DFT results

CsKNaSb (space group P-3m1, #164) by r2SCAN+rVV10 => electrons per atom (filled shells, Sb 5p) 4.7, band centre from the valence band top (filled shells, Sb 5p) -0.45 eV